Computed values

formation of the SiI2⁺/I⁻ ion pair in electron collisions with free SiI3 molecules by B2GP-PLYP-D3(BJ)//ωB97X-D3(BJ) (remark: not checked against measurements) -> thermochemical threshold energy at 0 K 7.30 eV
pair of neutral Ti and Os atoms in vacuum, lowest electronic state found, relative to the separated-atom limit by scalar-relativistic r²SCAN (remark: not checked against measurements; r2SCAN's free Ti atom has a configuration that isn't the lowest in CCSD(T); lacks spin-orbit coupling, which matters here) -> interaction energy (1.6 Å apart) -2.130 eV, interaction energy (1.8 Å apart) -4.936 eV
pristine Ru(0001), dichlorobis(cyclopentadienyl)hafnium adsorbed on a full inhibitor layer of acetic acid (bound by AcOH → C2H3O2* + ½ H2; 7.6 per nm²), less one molecule per cell,, in-plane cell area 1.57 nm², pressure of the gas 10 Pa by transition-state theory on rev-vdW-DF2//r²SCAN+rVV10 (remark: not checked against measurements; with estimated vibrations) -> log10 of the equilibrium fractional coverage by the intact molecule, ignoring reactions (250 °C) -10.8
free-standing fluorite (Fm-3m) CeO2(110) slab with 8 cation layers, double-sided HF adsorption, 4 per side per 42 Å² cell by r²SCAN+rVV10 (remark: not checked against measurements) -> mean bond length in cation layer 1 (counted from the surface, mean of both faces) 2.291 Å, mean bond length in cation layer 2 (counted from the surface, mean of both faces) 2.334 Å, mean bond length in cation layer 3 (counted from the surface, mean of both faces) 2.351 Å, mean bond length in cation layer 4 (counted from the surface, mean of both faces) 2.350 Å
H-terminated Si(100)-(2×1) (one H per dimer atom), ordered monolayer of the alkyne C6H10 (Si-H* + R-C≡CH → Si-CH=CHR*, R = butyl), coverage 3.38 molecules nm⁻², 2 per surface cell by r²SCAN+rVV10 on rev-vdW-DF2 geometries (remark: this kind of calculation missed its lab check; such changes were mostly too negative) -> change in work function on coating (the step in the vacuum level, with no band bending) -0.91 eV
low-density amorphous InGaZnO4 (4.75 g/cm³), In atom (with a share of the trapped electrons; neighbours O at 2.15, 2.22 and 2.36 Å; nearest metal Zn at 2.72 Å; 3.9 Å from the defect) at interstitial H (charge -1; as a hydroxyl; nearest metals Zn at 2.5 Å, Zn at 2.5 Å, Zn at 3.2 Å, Ga at 3.6 Å and In at 3.6 Å) by r2SCAN (remark: such values missed their lab check, which had only other elements; a learned potential made the glass; metals trap two of the electrons, and in HSE06 such forms are almost never as stable as charge +1) -> quadrupole coupling C_Q of ¹¹⁵In -357 MHz, field-gradient asymmetry η 0.52
gaseous SiF2(SH), name: difluoro(sulfanyl)silicon by ωB97M-V without VV10//ωB97X-D3(BJ) (remark: not checked against measurements) -> mean static electronic polarizability 7.42 Å³
SiO2 (silicon(IV) oxide) (P3_121), low-quartz structure, compression ∥ [10-10], zero lateral and shear stresses by RPBE -> true compressive stress (at 0.8% compressive strain) 0.71 GPa, true compressive stress (at 2% compressive strain) 1.65 GPa, true compressive stress (at 4% compressive strain) 3.33 GPa, true compressive stress (at 6% compressive strain) 5.09 GPa, true compressive stress (at 8% compressive strain) 6.91 GPa, true compressive stress (at 10% compressive strain) 8.83 GPa
monoclinic HfO2 (P21/c), Co on Hf's site, charge +2, spin 3/2, about C1 symmetry, nucleus: Hf with 7 O at 2.02 to 2.30 Å, 3.85 Å from the atom with the most spin by HSE06 (remark: a lower, rearranged state exists; the ground state is unsure) -> net spin on the atom (in its Voronoi cell) -0.019 electrons, net s spin on the atom (in its PAW sphere) -0.001 electrons, net p spin on the atom (in its PAW sphere) -0.001 electrons, net d spin on the atom (in its PAW sphere) -0.018 electrons
interstitial C at the 52.2° Σ75 asymmetric GB in bcc Mo with (3 -4 0)/(2 -11 10) planes, site at rank 42 of 140 in descending stability according to a machine-learned interatomic potential, solute atoms per area 0.67 nm⁻² by r2SCAN (remark: not checked against measurements) -> segregation energy from its most stable site in bulk Mo (negative if bound) -1.46 eV
gas-phase dissociative electron attachment e⁻ + Me2O → CH2OMe⁻ (rearranged) + H, parent molecule: dimethyl ether by PBE0-D3(BJ)//ωB97X-D3(BJ) (remark: not checked against measurements) -> thermochemical threshold energy at 0 K 2.20 eV
Al3Sc (Pm-3m), free-standing 0.72 nm thick (110) film, 5 atomic layers, both faces Al-terminated, with 4.2 F atoms/nm² adsorbed in an ordered layer on the top face by RPBE on rescaled r²SCAN geometries -> density of states at the Fermi level (per atom of the conductor) 0.492 states/(eV atom)